DFT results

pristine TiN(100), reaction Ru(dmbd)(CO)3 → Ru(dmbd)(CO)2* + CO* (Ru(dmbd)(CO)3 = tricarbonyl(2,3-dimethylbutadiene)ruthenium) at a full inhibitor layer of acetic acid (bound by AcOH → C2H3O2* + ½ H2; 5.6 per nm²), less one molecule per cell,, 1.78 nm² cell, gas at 10 Pa
functional: transition-state theory on rev-vdW-DF2//r2SCAN+rVV10
remark: not checked against measurements; its electronic state is in doubt; no saddle was found; the products lie above the transition state; with estimated vibrations
log10(r_fwd / s⁻¹) per site at 250 °C, reverse reaction neglected: -6.4